compound & symmetry & functional & result \\
\hline
Ag$_{2}$InAlTe$_{4}$ & I$\bar{4}$ & r2SCAN+rVV10, harmonic & frequency of the lowest-lying optic mode at the Brillouin-zone centre (r²SCAN, imaginary taken as negative) 27 cm⁻¹; max. phonon frequency at q = 0 (r2SCAN, without NAC) 304 cm⁻¹; ω$_{min}$ at cell-doubling q-points (r2SCAN, negative if imaginary) 25 cm⁻¹; r2SCAN most negative phonon frequency (0 if no imaginary modes) 0 cm⁻¹; r²SCAN maximum phonon frequency ω$_{max}$ 317 cm⁻¹; mode-averaged phonon frequency ω$_{avg}$ from the r2SCAN meta-GGA 123 cm⁻¹ \\
TeBr & C2/m & r2SCAN+rVV10, harmonic & frequency of the lowest-lying optic mode at the Brillouin-zone centre (r²SCAN, imaginary taken as negative) 36 cm⁻¹; max. phonon frequency at q = 0 (r2SCAN, without NAC) 205 cm⁻¹; ω$_{min}$ at cell-doubling q-points (r2SCAN, negative if imaginary) 14 cm⁻¹; r2SCAN most negative phonon frequency (0 if no imaginary modes) 0 cm⁻¹; r²SCAN maximum phonon frequency ω$_{max}$ 226 cm⁻¹; mode-averaged phonon frequency ω$_{avg}$ from the r2SCAN meta-GGA 97 cm⁻¹ \\
Rb$_{4}$As$_{2}$S$_{5}$ & Cm & r2SCAN, harmonic & frequency of the lowest-lying optic mode at the Brillouin-zone centre (r²SCAN, imaginary taken as negative) -19 cm⁻¹; max. phonon frequency at q = 0 (r2SCAN, without NAC) 398 cm⁻¹; ω$_{min}$ at cell-doubling q-points (r2SCAN, negative if imaginary) -25 cm⁻¹; r2SCAN most negative phonon frequency (0 if no imaginary modes) -25 cm⁻¹; r²SCAN maximum phonon frequency ω$_{max}$ 402 cm⁻¹ \\
HfZrSb & I4/mmm & r2SCAN, harmonic & frequency of the lowest-lying optic mode at the Brillouin-zone centre (r²SCAN, imaginary taken as negative) 78 cm⁻¹; max. phonon frequency at q = 0 (r2SCAN, without NAC) 208 cm⁻¹; ω$_{min}$ at cell-doubling q-points (r2SCAN, negative if imaginary) -18 cm⁻¹; r2SCAN most negative phonon frequency (0 if no imaginary modes) -18 cm⁻¹; r²SCAN maximum phonon frequency ω$_{max}$ 212 cm⁻¹ \\
ZnGaAsS & Pmn2$_{1}$ & r2SCAN+rVV10, harmonic & frequency of the lowest-lying optic mode at the Brillouin-zone centre (r²SCAN, imaginary taken as negative) 75 cm⁻¹; max. phonon frequency at q = 0 (r2SCAN, without NAC) 323 cm⁻¹; ω$_{min}$ at cell-doubling q-points (r2SCAN, negative if imaginary) 40 cm⁻¹; r2SCAN most negative phonon frequency (0 if no imaginary modes) 0 cm⁻¹; r²SCAN maximum phonon frequency ω$_{max}$ 341 cm⁻¹; mode-averaged phonon frequency ω$_{avg}$ from the r2SCAN meta-GGA 197 cm⁻¹ \\
LaMn$_{4}$Si$_{2}$ & Cmmm & r2SCAN, harmonic & frequency of the lowest-lying optic mode at the Brillouin-zone centre (r²SCAN, imaginary taken as negative) 118 cm⁻¹; max. phonon frequency at q = 0 (r2SCAN, without NAC) 319 cm⁻¹; ω$_{min}$ at cell-doubling q-points (r2SCAN, negative if imaginary) 81 cm⁻¹; r2SCAN most negative phonon frequency (0 if no imaginary modes) 0 cm⁻¹; r²SCAN maximum phonon frequency ω$_{max}$ 333 cm⁻¹; mode-averaged phonon frequency ω$_{avg}$ from the r2SCAN meta-GGA 187 cm⁻¹ \\
ScCo$_{4}$Ge$_{6}$ & I$\bar{4}$2m & r2SCAN, harmonic & frequency of the lowest-lying optic mode at the Brillouin-zone centre (r²SCAN, imaginary taken as negative) 90 cm⁻¹; max. phonon frequency at q = 0 (r2SCAN, without NAC) 340 cm⁻¹; ω$_{min}$ at cell-doubling q-points (r2SCAN, negative if imaginary) -43 cm⁻¹; r2SCAN most negative phonon frequency (0 if no imaginary modes) -43 cm⁻¹; r²SCAN maximum phonon frequency ω$_{max}$ 342 cm⁻¹ \\